Formula	Symmetry	Case	Theory	Remark	Result
InTi2C MAX phase	-	(11-20)-oriented surface, 7.8 Å film	GGA-PBE	-	near-Fermi-level density of states (DOS, window half-width ≈ 0.2 eV) 0.877 states/eV per atom
tetragonal AlNiCoTi	P4mm	-	DFT-LDA	-	near-Fermi-level density of states (DOS, window half-width ≈ 0.2 eV) 0.936 states/eV per atom; ⟨vF⟩ 2.663 10⁵ m/s
monoclinic NiZrHfP	P2_1/m	(010)-oriented surface, 7.2 Å film	GGA-PBE	-	near-Fermi-level density of states (DOS, window half-width ≈ 0.2 eV) 0.856 states/eV per atom
ZnAg3	-	(111) film, about 9 Å thick, with Sn for the outermost Ag	WC	doubtful	near-Fermi-level density of states (DOS, window half-width ≈ 0.2 eV) 0.294 states/eV per atom
trigonal Al3Cu2	P-3m1	(10-10)-oriented surface, 10.8 Å film	GGA-PBE	doubtful: the k-mesh, or the interpolation on it, may be too coarse	near-Fermi-level density of states (DOS, window half-width ≈ 0.2 eV) 0.375 states/eV per atom
PdNi5	C2/m	-	r2SCAN meta-GGA	-	near-Fermi-level density of states (DOS, window half-width ≈ 0.2 eV) 1.212 states/eV per atom; electron spin polarization in an energy window around EF -77.05 %; maximum local spin moment 0.849 μB
CoFe	R-3m	(11-20) surface, 7.6 Å film	GGA-PBE	-	near-Fermi-level density of states (DOS, window half-width ≈ 0.2 eV) 1.217 states/eV per atom; electron spin polarization in an energy window around EF -68.16 %; maximum local spin moment 2.918 μB
WMo2	Fmmm	(001) surface, 6.7 Å film	rev-vdW-DF2	-	near-Fermi-level density of states (DOS, window half-width ≈ 0.2 eV) 0.986 states/eV per atom
monoclinic ordered TiSi0.5Ge0.5	C2/m	(010)-oriented surface, 5.4 Å film	r2SCAN meta-GGA	-	near-Fermi-level density of states (DOS, window half-width ≈ 0.2 eV) 0.825 states/eV per atom
rhombohedral PbSiGe2	R3m	-	PBEsol+D3(BJ)	-	near-Fermi-level density of states (DOS, window half-width ≈ 0.2 eV) 0.140 states/eV per atom
monoclinic Zr2HfN3	C2/m	(100)-oriented surface, 6.9 Å film	GGA-PBEsol	-	near-Fermi-level density of states (DOS, window half-width ≈ 0.2 eV) 0.318 states/eV per atom
monoclinic AgS	C2/c	-	PW91	-	near-Fermi-level density of states (DOS, window half-width ≈ 0.2 eV) 0.384 states/eV per atom; ⟨vF⟩ 5.728 10⁵ m/s
niobium nitride	-	(10-10) film, about 8 Å thick, with Ta for the outermost Nb	rev-vdW-DF2	-	near-Fermi-level density of states (DOS, window half-width ≈ 0.2 eV) 0.477 states/eV per atom
tantalum hemicarbide	-	(10-10) film, about 11 Å thick	GGA-PBEsol	-	near-Fermi-level density of states (DOS, window half-width ≈ 0.2 eV) 0.690 states/eV per atom
orthorhombic Ru2HfSrGe2	Pmn2_1	(100)-oriented surface, 4.4 Å film	GGA-PBE	-	near-Fermi-level density of states (DOS, window half-width ≈ 0.2 eV) 0.527 states/eV per atom
cubic CoMnBe2	Fm-3m	(110)-oriented surface, 3.7 Å film	optB88-vdW	-	near-Fermi-level density of states (DOS, window half-width ≈ 0.2 eV) 0.617 states/eV per atom; electron spin polarization in an energy window around EF -36.85 %; maximum local spin moment 3.165 μB